Calculated properties

[HSE06@PBE] monoclinic Sn2GeSiO8 in C2, No. 5, ε_biax = +0.75% in the (100) plane: calculated bandgap = 4.43 eV
[DFT-PBE] Ir2NiCuAl4 in Cmmm, +2.4% uniaxial strain along [010]: DOS within ~0.2 eV of EF = 0.337 states/eV per atom, E_strained − E_unstrained = 2.457 meV/atom, uniaxial tensile stress (negative in compression) = 2.200 GPa